| compound | symmetry | system | functional | remark | result |
|---|---|---|---|---|---|
| amorphous SiO<sub>2</sub> with 4.1 OH/nm² | - | band of the twist of CH2 bonded to C and N (mixed with the rock of CH3 bonded to C; 3 modes per cell) at the reacting site after the step O-H* + Hf(NEtMe)4 → O-Hf(NEtMe)3* + HNEtMe, 1.5 nm² surface cell | rev-vdW-DF2 | not checked against measurements; one small patch, and a learned potential made the glass; the product may have lower forms | infrared intensity per cell for polarization perpendicular to the surface 12 km/mol |
| WCl<sub>5</sub> adsorbed on hydroxylated α-Al<sub>2</sub>O<sub>3</sub>(0001) with 15.3 × 10¹⁴ bridging OH per cm² | - | coverage 0.73 per nm², reacted: WOHCl5 (with OH from the surface, unbound) | rev-vdW-DF2//r2SCAN+rVV10 | not checked against measurements; other products may be lower | reactive adsorption energy from the gas (negative if exothermic) -1.39 eV |
| Si-I | - | Y at an interstitial site, charge +2, spin 1/2, about C3v symmetry, nucleus: Si with 4 Si at 2.35 Å, 5.99 Å from the atom with the most spin, mean of 3 alike | PBEsol on HSE06 geometries | the isotropic part lacks core polarization | ²⁹Si isotropic hf coupling (A<sub>xx</sub> + A<sub>yy</sub> + A<sub>zz</sub>)/3 -18.5 MHz; ²⁹Si anisotropic HFCC A<sub>aniso</sub> (A∥ = A<sub>iso</sub> + 2A_aniso) -0.72 MHz |
| non-polar orthorhombic (Pbcn) HfO2 with Gd on 3.12% of the cation sites, Sc on 3.12% of the cation sites and compensating vacancies on 1.56% of the O sites | - | stress-free, one quasi-random Hf30GdScO63 cell | DFT-PBEsol | not checked against measurements | energy relative to the polar orthorhombic Pca2_1 phase 79.6 meV per formula unit |
| Cu(acac)2 adsorbed on Al-terminated θ-CuAl2(001) precovered with 10.9 O per nm² | - | 1.83 nm² cell, acac: acetylacetonate | r2SCAN+rVV10//rev-vdW-DF2 | the same calculation in rev-vdW-DF2 missed its lab check on clean surfaces; the surface itself rearranges; the layer rearranges into a lower form than its reference; an adsorbed state may be short-lived; it may split as it lands | E<sub>ads</sub> (negative if bound) -4.60 eV |
| beta-Ga2O3 | C2/m | Bi on Ga's site, charge 0, on the Ga site with 6 O at 1.94 to 2.07 Å | DFT-r2SCAN | - | average Bader charge of 3 O atoms 2.2 Å from the defect center -1.29 e; Q_O (Bader, single atom at r = 2.3 Å from the defect centre) -1.31 e; average Bader charge of 2 O atoms 2.4 Å from the defect center -1.30 e; Q_O (Bader, single atom at r = 3.1 Å from the defect centre) -1.30 e; average Bader charge of 2 Ga atoms 3.2 Å from the defect center 2.00 e; q<sub>Bader</sub>(Ga) at 3.3 Å from the defect centre (mean of 2 atoms, lower-valued of 2 distinct sets there) 1.90 e |
| supported Mo_4 cluster on bare NiAl(110) | - | minimum-energy piled-up or vertical arrangement | r2SCAN+rVV10 | - | minimum Mo-Mo interatomic distance in the cluster 2.11 angstrom; shortest distance to a surface Ni atom 2.49 angstrom; cluster net charge from Bader analysis -0.02 e; Hirshfeld net spin population N↑ − N↓ of the cluster 0.5 Bohr magnetons; metal–support adhesion energy of the whole cluster, with the free cluster held in its adsorbed shape (positive if bound) 8.29 eV |
| the gas-phase reaction SiMe(NMe2)3 + NH3 → Si(NH2)(NMe2)3 + CH4 | - | - | transition-state theory on ωB97M-V//PBE0-D3(BJ) | not checked against measurements; the barrier from the reactants' complex may be much higher | decadic logarithm of the rate per molecule (s⁻¹) at T = 200 °C with 100 Pa of the co-reactant -23.6; decadic logarithm of the rate per molecule (s⁻¹) at T = 300 °C with 100 Pa of the co-reactant -19.1; decadic logarithm of the rate per molecule (s⁻¹) at T = 400 °C with 100 Pa of the co-reactant -15.9 |
| ScF<sub>3</sub>(100) at its fivefold site | - | reaction Sc* + 3 F* + 2 PMe3(g) → Sc vacancy + ScF3(PMe3)2(g) at a top Sc atom (originally bonded to 5 F), 1.62 nm² supercell | r2SCAN+rVV10 | not checked against measurements; the vacancy's form may be peculiar to r2SCAN+rVV10 | ΔE<sub>overall</sub> per atom removed 3.18 eV |
| the gas-phase reaction GaEt3 + H2S → GaEt2(SH) + C2H6 | - | - | transition-state theory on r2SCAN-D4//PBE0-D3(BJ) | not checked against measurements; the barrier from the reactants' complex may be much higher | decadic logarithm of the rate per molecule (s⁻¹) at T = 200 °C with 100 Pa of the co-reactant 0.2; decadic logarithm of the rate per molecule (s⁻¹) at T = 300 °C with 100 Pa of the co-reactant 0.6; decadic logarithm of the rate per molecule (s⁻¹) at T = 400 °C with 100 Pa of the co-reactant 0.9 |
| aqueous Si-O scission with OH⁻ as the etching species (SiF<sub>3</sub>-OSiH<sub>3</sub> cluster for SiO<sub>2</sub>) | - | 3 extra explicit H2O, [etchant] = 1 M, associative pathway | LC-ωPBE-D3(BJ)/SMD//B3LYP-D4 | this method missed its lab check | Gibbs free energy of association of the separated reactants into the reactant complex at 25 °C 35.8 kJ/mol; Gibbs energy change from the separated reactants to the first intermediate (adduct) at 25 °C -72.6 kJ/mol; ΔG of TS2 vs. separated reactants (Si–O formation, 25 °C) -45.1 kJ/mol; relative Gibbs energy of the adduct INT2 (25 °C, separated reactants as zero) -47.0 kJ/mol; G<sub>rel</sub> of the 3rd TS (2 H transfers, T = 25 °C, separated reactants as reference) -10.1 kJ/mol; ΔG(separated reactants → adduct IM3) at 25 °C -27.2 kJ/mol |
| amorphous Ta<sub>2</sub>O<sub>5</sub> with 4.7 OH/nm² | - | bis(ethylcyclopentadienyl)ruthenium adsorbed on a full inhibitor layer of bis(dimethylamino)dimethylsilane (bound by SiMe2(NMe2)2 + H* → SiC4H12N* + C2H7N; 3.1 per nm²), less one molecule per cell,, surface cell area 1.27 nm² | transition-state theory on r2SCAN+rVV10 | not checked against measurements; one patch of a glass that a learned potential made; the slab has a lower form; with estimated vibrations | activation energy for molecular desorption from the Arrhenius equation at 250 °C 0.64 eV; log10 of the desorption prefactor of the molecularly adsorbed species in s⁻¹ at 250 °C 18.2; log10 of the first-order rate constant for molecular desorption in s⁻¹ at 150 °C 10.6; log10 of the first-order rate constant for molecular desorption in s⁻¹ at 250 °C 12.1; log10 of the first-order rate constant for molecular desorption in s⁻¹ at 350 °C 13.0 |